## WMoTe4 (C2/m), sheet, 2 layers
rev-vdW-DF2 results
cleavage energy E_cl: 0.35 J/m^2